Simulation summary

Compound & System & Method & Remark & Core-level In 3d binding-energy shift (relative to its element's mean in the defect-free film) [eV] \\
\hline
amorphous In-Zn oxide (In:Zn = 1:2) & In atom (with a share of the trapped electrons; neighbours O at 2.14, 2.15, 2.19 and 2.43 Å; nearest metal Zn at 2.61 Å; 1.64 Å from the defect) at an O vacancy (charge 0; the missing O was bonded to 1 In and 3 Zn; nearest metals Zn at 1.6 Å, In at 1.6 Å, Zn at 2.2 Å, Zn at 2.8 Å and In at 3.3 Å) & LAK ΔSCF on r2SCAN geometries & not checked against measurements; a learned potential made the glass; it may ionize in a larger cell & -0.44 \\
amorphous InGaZnO_x (In/Ga/Zn molar ratio 2/3/1) & In atom (with a share of the trapped electrons; neighbours O at 2.17, 2.27, 2.27 and 2.40 Å; H at 1.91 Å; nearest metal Ga at 2.82 Å; 1.77 Å from the defect) at an O vacancy holding one H (charge -1; as H on metal; the missing O was bonded to 1 In, 1 Ga and 1 Zn; nearest metals In at 1.8 Å, Zn at 2.1 Å, Ga at 2.3 Å, In at 3.2 Å and In at 3.3 Å) & LAK ΔSCF on r2SCAN geometries & not checked against measurements; a learned potential made the glass; it may ionize in a larger cell; metals trap two of the electrons, and in HSE06 such forms are almost never as stable as charge +1; includes a lasting rearrangement of the glass; without the cell's charged background, about 0.2 eV higher per unit of positive charge & -0.03 \\